Computed values

When AgAuCrPd [No. 47] is calculated with optB86b-vdW (remark: doubtful: it includes the strain energy of another functional's geometry), the formation energy referenced to the P4/mmm phases of CrPdAu₂ and CrPdAg₂ is -18.31 meV atom⁻¹.

We ran GGA-PBEsol on AgAu₃Cr₂Pd₂ [No. 69] and found that its formation energy referenced to the P4/mmm phases of CrPdAu₂ and CrPdAg₂ is -10.22 meV atom⁻¹, its Poisson's ratio from the Hill-averaged bulk and shear moduli is 0.349, its polycrystalline longitudinal elastic wave velocity vl is 4.183 km/s, its vt (polycrystal) is 2.014 km/s and its θD from the mean sound velocity is 269.8 K.